Simulation summary

bilayer of PtSSe (S-Pt-Se from the bottom) on PtSSe (Se-Pt-S from the bottom) in AcB AcB stacking, sites lettered from the bottom, anions in capitals by rev-vdW-DF2 (remark: not checked against measurements; sensitive to the choice of valence shells) → energy relative to AcB CbA stacking -85.88 meV per unit cell, interlayer spacing between the facing atomic planes 2.349 Å